{"compound": "amorphous InGaZnO4 of low density (5.53 g/cm³)", "system": "O atom (bonded to 1 In and 2 Ga; 2.76 Å from the defect) (the lower in coupling of 2 such) at an O vacancy holding one H (charge +1; as H on metal; the missing O was bonded to 2 In, 1 Ga and 1 Zn; nearest metals Ga at 1.7 Å, Zn at 2.0 Å, In at 2.6 Å, In at 2.9 Å and Ga at 3.2 Å)", "method": "r2SCAN", "remark": "such values missed their lab check; a learned potential made the glass", "electric quadrupole coupling constant C_Q of the O-17 nucleus [MHz]": 5.61, "quadrupolar asymmetry parameter ηQ": 0.59}